1. Al₂ZnTi (P4/mmm, #123): r2SCAN+rVV10 magnetization M 0.00 Bohr magnetons per atom
2. Sc6Al2O (Fm-3m): r²SCAN (remark: the magnetic order is undecided) magnetization M 0.00 Bohr magnetons per atom
3. CuGeON (Pmc2₁, #26): HSE magnetization M 0.00 Bohr magnetons per atom
4. IrHgIn3 (Pm-3m): r²SCAN magnetization M 0.00 Bohr magnetons per atom
5. Sc₂Ge₂O₇ (scandium digermanate) (Fd3̄m, #227): r²SCAN magnetization M 0.00 Bohr magnetons per atom
6. CaLiP (Pnma, #62): r²SCAN magnetization M 0.00 Bohr magnetons per atom
7. PdPr₂Si₃ (P6/mmm, #191): r²SCAN (remark: 4f moments left out) magnetization M 0.00 Bohr magnetons per atom
8. SnZrO₄ (P2/c, #13): r²SCAN magnetization M 0.00 Bohr magnetons per atom
9. NaCl-type potassium bromide: r2SCAN+rVV10 magnetization M 0.00 Bohr magnetons per atom
10. Ta₅ScC₅ (C2/m, #12): r²SCAN magnetization M 0.00 Bohr magnetons per atom
11. Ho4Ir3 (R-3m): r2SCAN+D4 (remark: 4f moments left out) magnetization M 0.00 Bohr magnetons per atom
12. Sn₂Pd₈Ge (P4/mmm, #123): r²SCAN magnetization M 0.00 Bohr magnetons per atom
13. AgGe₂Te₃ (Immm, #71): r2SCAN+rVV10 magnetization M 0.00 Bohr magnetons per atom
14. Rb₃SiS₃ (C2/m, #12): HSE magnetization M 0.00 Bohr magnetons per atom
15. Sn₂ZnBeAs₄ (I4̄2m, #121): HSE magnetization M 0.00 Bohr magnetons per atom
16. K2Te (Fm-3m): r2SCAN+rVV10 magnetization M 0.00 Bohr magnetons per atom